Calculated properties

Formula & Case & Method & Remark & Cu 2p3/2 core-electron binding energy (CEBE) from E$_{F}$ on a scale anchored to one measured line [eV] & E$_{B}$(Cu 2p3/2) − E$_{B}$(substrate Cu 2p3/2) [eV] & Initial-state contribution to the substrate-referenced copper 2p3/2 binding-energy shift [eV] & Final-state contribution to the Cu 2p3/2 core-level shift relative to the substrate peak [eV] \\
\hline
bare (111)-oriented copper surface & surface Cu atom (bonded to 9 Cu, and to Ru of the adsorbate; level with the adsorbate-free surface's top heavy atom) beside the adsorbed product of the step RuO4 → RuO3* + O*, coverage 1.14 per nm² & r2SCAN ΔSCF on r2SCAN+rVV10 geometries & its lab check passed, but had no case like this; the product may have lower forms & 932.69 & -0.11 & -0.10 & -0.01 \\